First-principles data

| compound | space group | case | theory | remark | result |
|---|---|---|---|---|---|
| Co2EuGeSi | I4mm, tetragonal | (001) facet | RPBE | - | E_ads(dissociated N2, adjacent fragments, RPBE) -1.88 eV; non-dissociative N2 adsorption energy with the RPBE functional -0.25 eV |
| zirconium palladium phosphide ZrPdP | Pnma, orthorhombic | (210) facet | RPBE | on (210), nearest to P | E_ads(dissociated N2, adjacent fragments, RPBE) 0.81 eV |